Computed values

We ran HSE06 hybrid DFT on a neutral W vacancy (site 1 of 3) in TaW3Mo3N7 (Cm) (42-atom cell, from the pure elements) (remark: doubtful: it includes the strain energy of another functional's geometry) and found that its E_f is -2.13 eV.
We ran DFT (PBEsol) on Pd5Ni2 (I4/mmm) and found that its density of electronic states g(E) within roughly 0.2 eV on either side of the Fermi level is 1.751 states/eV per atom, its spin polarisation in the vicinity of the Fermi level is -37.42 %, its GH is 66.97 GPa, its isotropic Young's modulus in the Voigt–Reuss–Hill (VRH) scheme is 181.3 GPa, its c11 is 310.9 GPa and its c12 is 131.8 GPa.
When Ca_{Y} in cubic Co4HfY (F-43m) (sublattice concentration 1/4) is calculated with DFT (PBEsol) (remark: doubtful: two programs disagree under PBEsol), the net spin magnetisation per cell is 12.04 μ_B.
We ran DD-r2SCANH on Ba2CN2I2 (C2/m) and found that its calculated largest energy gap near the Fermi level is 5.808 eV and its calculated E_LUMO − E_HOMO is 5.808 eV.
We ran HSE06 hybrid DFT on an orthorhombic AlPdY(001) slab (3.8 Å slab) (remark: doubtful: it includes the strain energy of another functional's geometry) and found that its specific surface energy is 1.31 J/m².
When Na_{Al} in CaTi2O4-type magnesium aluminate (12.5% Na doping) is calculated with DFT (PBEsol), the calculated largest energy gap near the Fermi level is 4.775 eV and the calculated E_LUMO − E_HOMO is 0.000 eV.
We ran r2SCAN meta-GGA on the (0001) surface of MnNi3 (R-3m) (16.2 Å film) and found that its workfunction is 4.60 eV.
When neutral Vac_{Ni} (site 1 of 3) in hexagonal Ni7Sc (P-6m2) (calculated in a cell of 24 atoms) is calculated with r2SCAN meta-GGA, the density of electronic states g(E) within roughly 0.4 eV on either side of the Fermi level is 1.008 states/eV per atom, the spin polarisation in the vicinity of the Fermi level is -64.32 %, the net spin magnetisation per cell is 9.4 μ_B and the maximum site-projected spin moment is 0.703 μ_B.